Calculated properties

| crystal | symmetry | method | result |
|---|---|---|---|
| hexagonal Au4BaZn6 | P-6m2, no. 187 | r²SCAN | mean Bader charge (Ba) 1.31 e; mean Bader charge (Au) -0.91 e; mean Bader charge (Zn) 0.39 e |
| LiSrGa | I4/mmm | r²SCAN | mean Bader charge (Li) 0.83 e; mean Bader charge (Sr) 1.25 e; mean Bader charge (Ga) -2.09 e |
| monoclinic Ga4Mg3Zn | C2/m, no. 12 | r²SCAN | mean Bader charge (Mg) 1.53 e; mean Bader charge (Zn) -0.84 e; mean Bader charge (Ga) -0.94 e |
| TiAl3-type Pt3V | - | r²SCAN | mean Bader charge (V) 1.42 e; mean Bader charge (Pt) -0.47 e |
| α-molybdenum monoboride | - | r²SCAN | mean Bader charge (Mo) 0.75 e; mean Bader charge (B) -0.75 e |
| tetragonal Ca2Si3Zn5 | P-4m2, no. 115 | r²SCAN | mean Bader charge (Ca) 1.40 e; mean Bader charge (Zn) -0.24 e; mean Bader charge (Si) -0.53 e |
| orthorhombic AlCoSc | Amm2, no. 38 | r²SCAN | mean Bader charge (Sc) 1.45 e; mean Bader charge (Co) -1.47 e; mean Bader charge (Al) 0.02 e |
| NiCrAsO6 | P42nm | r2SCAN+U | mean Bader charge (Ni) 1.49 e; mean Bader charge (Cr) 2.14 e; mean Bader charge (As) 2.90 e; mean Bader charge (O) -1.09 e |
| orthorhombic KO5PuRb2 | Immm, no. 71 | r2SCAN+U | mean Bader charge (Rb) 0.85 e; mean Bader charge (K) 0.88 e; mean Bader charge (Pu) 2.72 e; mean Bader charge (O) -1.06 e |
| triclinic C10H14B2Cl4CuN2O4 | P-1, no. 2 | r2SCAN+rVV10 | mean Bader charge (Cl) -0.65 e |
| Na3IrCl6 | P21/c | r²SCAN | mean Bader charge (Na) 0.89 e; mean Bader charge (Ir) 1.07 e; mean Bader charge (Cl) -0.62 e |
| orthorhombic PdSi2Sr | Cmcm, no. 63 | r²SCAN | mean Bader charge (Sr) 1.37 e; mean Bader charge (Pd) -1.09 e; mean Bader charge (Si) -0.14 e |
| Mg2PdPt | Cmmm | r²SCAN | mean Bader charge (Mg) 1.60 e; mean Bader charge (Pd) -1.33 e; mean Bader charge (Pt) -1.88 e |
| monoclinic BiGd3O3 | C2/m, no. 12 | r²SCAN | mean Bader charge (Gd) 1.95 e; mean Bader charge (Bi) -1.60 e; mean Bader charge (O) -1.42 e |
| CsAgHfS3 | P21/m | r2SCAN+rVV10 | mean Bader charge (Cs) 0.82 e; mean Bader charge (Ag) 0.28 e; mean Bader charge (Hf) 2.24 e; mean Bader charge (S) -1.11 e |
| monoclinic AsBa4N | P2/m, no. 10 | r2SCAN+rVV10 | mean Bader charge (Ba) 0.99 e; mean Bader charge (As) -1.82 e; mean Bader charge (N) -1.86 e |
| monoclinic AuFeO | Cm, no. 8 | r²SCAN | mean Bader charge (Fe) 1.38 e; mean Bader charge (Au) -0.16 e; mean Bader charge (O) -1.22 e |
| orthorhombic GeHfMo | Pnma, no. 62 | r²SCAN | mean Bader charge (Hf) 1.44 e; mean Bader charge (Mo) -0.13 e; mean Bader charge (Ge) -1.32 e |
| K3YAs2S8 | C2/c | r2SCAN+rVV10 | mean Bader charge (K) 0.84 e; mean Bader charge (Y) 2.04 e; mean Bader charge (As) 1.21 e; mean Bader charge (S) -0.87 e |
| orthorhombic Ir2MoPt | Ama2, no. 40 | r²SCAN | mean Bader charge (Mo) 1.22 e; mean Bader charge (Ir) -0.37 e; mean Bader charge (Pt) -0.49 e |
| orthorhombic GeInSr | Pnma, no. 62 | r²SCAN | mean Bader charge (Sr) 1.34 e; mean Bader charge (In) -0.15 e; mean Bader charge (Ge) -1.20 e |
| monoclinic AgAl2O6P | C2/c, no. 15 | r²SCAN | mean Bader charge (Ag) 0.73 e; mean Bader charge (Al) 2.59 e; mean Bader charge (P) 3.91 e; mean Bader charge (O) -1.64 e |
| triclinic Cl8Li2PuSr | P-1, no. 2 | r2SCAN+U | mean Bader charge (Li) 0.92 e; mean Bader charge (Sr) 1.65 e; mean Bader charge (Pu) 2.31 e; mean Bader charge (Cl) -0.72 e |
| tetragonal AgGa2Ir2 | P4/mbm, no. 127 | r²SCAN | mean Bader charge (Ir) -0.83 e; mean Bader charge (Ag) 0.16 e; mean Bader charge (Ga) 0.74 e |